DFT results

## ordered GeS0.5Se0.5, 2D sheet, in-plane strain: +2%, biaxial
HSE06@PBE results
electron affinity: 3.23 eV